Simulation summary

Within HSE06 on r2SCAN geometries, an O atom (bonded to 1 In and 2 Ga; 3.95 Å from the defect) at an O vacancy (charge 0; the missing O was bonded to 1 In and 2 Zn; nearest metals Zn at 1.7 Å, Zn at 1.7 Å, In at 2.5 Å, Ga at 3.6 Å and Zn at 3.6 Å) in a-InGaZnO₄ (cooling rate 270 K/ps) (remark: such values missed their lab check; a learned potential made the glass) is found to have a quadrupole coupling C_Q of ¹⁷O of 3.93 MHz.